First-principles data

Compound, Symmetry, System, Theory, Remark, Result
LiFeHf2O6, R3, -, DFT (PBEsol), doubtful: two programs disagree under PBEsol, heat of formation -2.65 eV atom⁻¹
Nb₂MoCo, "Fm3̄m, cubic", -, r2SCAN meta-GGA, without LO-TO splitting, top zone-centre optical mode 228 cm^-1
chalcopyrite MgSnSb₂, -, "(110) surface, d_slab = 6.9 Å", DFT-LDA, -, electron affinity χ 4.69 eV
AuIn₂, "Fm3̄m, cubic", "Si-on-Au substitution, substituted fraction x = 1/8", r2SCAN meta-GGA, -, electronic DOS in a window of about ±0.4 eV centered on the Fermi energy 0.330 states/eV per atom
AuGa, "P6₃/mmc, hexagonal", "(112̄0) surface, d_slab = 7.7 Å", r²SCAN+SOC, doubtful: it includes the strain energy of another functional's geometry, surface energy σ 0.88 J m⁻²
Nb₂Co₃Sn, "P6₃/mmc, hexagonal", "(101̄0) surface, d_slab = 4.3 Å", r²SCAN+rVV10, -, surface energy σ 2.74 J m⁻²
MgHg3Te4, R3m, "Cd substituting for Hg (site 2 of 3), 16.7% Cd", r2SCAN meta-GGA, -, calculated E_LUMO − E_HOMO 0.134 eV
KAlTi₂O₆, "C2/c, monoclinic", -, DFT (PBEsol), -, "hole effective mass (harmonic mean over directions) 2.248 m_e; Hill-averaged shear modulus G_H 30.17 GPa; E_VRH 79.84 GPa; Voigt-Reuss-Hill Poisson ratio ν_VRH 0.323; speed of sound (longitudinal, polycrystalline) 6.310 km s⁻¹"
Ag₃CuAl₃, "I4mm, tetragonal", "Li-on-Ag substitution (next to 4 Ag, 5 Al and 4 Cu), substituted fraction x = 1/15", r2SCAN meta-GGA, -, electronic DOS in a window of about ±0.4 eV centered on the Fermi energy 0.255 states/eV per atom
B2 LiTl, -, "(110) surface, d_slab = 16.9 Å", HSE06 hybrid DFT, doubtful: it includes the strain energy of another functional's geometry, surface energy σ 0.56 J m⁻²
BaSrSi, F-43m, -, PET-MAD-S 1.6 (machine-learned potential), -, V/N 39.6 Å3/atom
Sr3RhN3, P63/m, "neutral Sr interstitial, 28-atom cell", r2SCAN meta-GGA, -, maximum host-atom displacement Δr_max 0.514 Å
ScPd₉Ag₂, "P4/mmm, tetragonal", "Cd-on-Ag substitution, substituted fraction x = 1/8", r2SCAN meta-GGA, -, substitution energy -1.04 eV
Sr₂Cu₂CoO₂S₂, "I4/mmm, tetragonal", "(100) surface, d_slab = 3.8 Å", HSE06 hybrid DFT, -, total magnetic moment per atom 0.31 μB/atom
Y₄RuCu₃, "P4/mmm, tetragonal", "(110) surface, d_slab = 12.0 Å", HSE06 hybrid DFT, -, work function φ 3.35 eV
SrYAu₂Al₂, "Pmn2₁, orthorhombic", -, v2-sregTM, -, electronic DOS in a window of about ±0.4 eV centered on the Fermi energy 0.567 states/eV per atom